Crystal & System & Functional & Remark & O–O bond distance [angstrom] & Highest harmonic wavenumber of the defect with the host atoms frozen [cm⁻¹] & avg. Bader charge per atom of that O [e] \\
\hline
O at an interstitial site in amorphous In-Ga-Zn oxide (In:Ga:Zn = 1:1:2 at. ratio) & charge 0, as a peroxide ion, with O bonded to Zn at 1.97 Å, In at 2.17 Å, and O bonded to Zn at 2.06 Å, Zn at 2.06 Å, Zn at 2.41 Å & DFT-r2SCAN & a learned potential made the glass & 1.475 & 892 & -0.70 \\